DFT results

ωB97X-D3(BJ) gives gaseous SiFI3⁻ (doublet, anion of: fluorotriiodosilane) a maximum I-Si-I angle of 143 °.